DFT results

With HSE06, we obtain for the complex formed by an Al substitutional on Ga and a Be substitutional on Ga (Al_Ga–Be_Ga) in wurtzite gallium(III) nitride (charge 0, spin 1/2, about Cs symmetry, nucleus: N with 1 Al at 1.89 Å and 2 Ga at 1.94 Å, with the most spin) a ¹⁴N Fermi contact hyperfine constant of 28.1 MHz, a dipolar hyperfine coupling T of ¹⁴N (A∥ = A_iso + 2T) of 36.5 MHz, a ¹⁴N nuclear quadrupole coupling constant of 4.86 MHz, an asymmetry parameter η of 0.24, an integrated spin magnetization in the atom's Voronoi volume of 0.798 electrons and a net s-electron spin within the atom's projector augmented-wave sphere of 0.020 electrons.

Calculations on the complex formed by a B substitutional on Al and a Zr substitutional on Al (B_Al–Zr_Al) in wurtzite aluminum nitride (charge 0, spin 1/2, about C1 symmetry, nucleus: N with 3 Al at 1.86 to 1.87 Å and 1 Zr at 2.11 Å, 2.11 Å from the atom with the most spin) with PBEsol on HSE06 geometries yield a ¹⁴N Fermi contact hyperfine constant of -1.55 MHz, a dipolar hyperfine coupling T of ¹⁴N (A∥ = A_iso + 2T) of 1.63 MHz, a ¹⁴N nuclear quadrupole coupling constant of -0.58 MHz and an integrated spin magnetization in the atom's Voronoi volume of 0.043 electrons.

With DD-PBE0 on HSE06 geometries, we obtain for Ag on Si's site in beta-Si3N4 (P63/m) (charge 0, spin 3/2, about Cs symmetry, nucleus: N with 2 Si at 1.73 Å and 1 Ag at 1.97 Å, with the most spin) a ¹⁴N Fermi contact hyperfine constant of 17.4 MHz, a dipolar hyperfine coupling T of ¹⁴N (A∥ = A_iso + 2T) of -6.79 MHz, a ¹⁴N nuclear quadrupole coupling constant of -1.27 MHz and an integrated spin magnetization in the atom's Voronoi volume of 0.760 electrons.

With PBEsol on HSE06 geometries, we obtain for the complex formed by N on the B site and an interstitial H atom (N_B–H_i) in h-boron nitride (P63/mmc) (at the measured lattice, charge 0, spin 1/2, about Cs symmetry, nucleus: N with 1 H at 1.00 Å and 2 B at 1.42 Å, 2.41 Å from the atom with the most spin) a ¹⁴N Fermi contact hyperfine constant of 1.19 MHz, a dipolar hyperfine coupling T of ¹⁴N (A∥ = A_iso + 2T) of 1.72 MHz and an integrated spin magnetization in the atom's Voronoi volume of 0.025 electrons.

With DD-PBE0 on HSE06 geometries, we obtain for a Sc substitutional on Si (Sc_Si) in sinoite (disilicon dinitride oxide) (charge 0, spin 1/2, about C1 symmetry, nucleus: N with 3 Si at 1.72 to 1.73 Å, 2.76 Å from the atom with the most spin) a ¹⁴N Fermi contact hyperfine constant of 1.40 MHz, a dipolar hyperfine coupling T of ¹⁴N (A∥ = A_iso + 2T) of 1.97 MHz, a ¹⁴N nuclear quadrupole coupling constant of -1.97 MHz and an integrated spin magnetization in the atom's Voronoi volume of 0.032 electrons.